Within PBE, BaHfF6 in Cmme is found to have a total magnetic moment per atom of 0.00 μ_B/atom.
FeSeI in Cc was studied in r2SCAN, where its V/N equals 32.5 Å3/atom.
Within HSE06, K2BiScTe4 in P2/m is found to have a calculated bandgap energy of 2.12 eV.
Pb2LuSbO6 in R-3 was studied in r2SCAN, where its ΔHf equals -2.06 eV/atom.
Within r2SCAN, TlCu2F5 in C2/c is found to have a V/N of 14.5 Å3/atom.
CsBiCl6 in F-43m was studied in HSEsol, where its V/N equals 35.8 Å3/atom.
Within r2SCAN, Li3Ni2In3 in I-42d is found to have a V/N of 15.5 Å3/atom.
KTl4O2I in P21/m was studied in r2SCAN+rVV10, where its ΔHf equals -0.85 eV/atom.
Within PBE, Mn3Zn in Pm-3n is found to have a V/N of 12.2 Å3/atom.
Y4MnFe3O12 in P21/c was studied in a study of an altermagnet's splitting in HSE06 (with r2SCAN's k-mesh correction) (remark: from a coarse k-mesh), where its mean AM spin splitting at the HSE06 level equals 0.162 eV.
Within r2SCAN+rVV10, FeIn3O5(OH)2 in R3m is found to have a ΔHf of -1.66 eV/atom.
KPt2O6 in P-31m was studied in r2SCAN, where its mass per unit volume equals 6.21 g/cm³, its atomization energy per atom equals 3.90 eV/atom and its DOS(EF) equals 0.22 per eV per atom.